Q: What does HSE give for Ra4ThO6 [R-3c]?
A: The calculated minimum direct energy gap is 3.94 eV.

Q: What does r²SCAN give for a tetragonal Sn₄Cu₄Ti₃(001) slab [P4̄2m] (remark: may be polar)?
A: The γ_surf is 1.36 J/m².

Q: What does r2SCAN+rVV10 give for Cu19Sn20I [P-3m1]?
A: The D_calc is 8.03 g/cc, the E_compound − E_competing phases is 25 meV/atom, the energy of cohesion is 3.74 eV per atom and the density of states at the Fermi energy is 0.31 per eV per atom.

Task: estimate the r²SCAN result for triclinic Cd₁₁GdAsO₈S₃ [P1] (remark: the magnetic order is undecided).
Answer: maximum local moment m_max 6.82 μB, net magnetization 0.18 T and min(E_non-FM) − EFM 0.0 meV per magnetic atom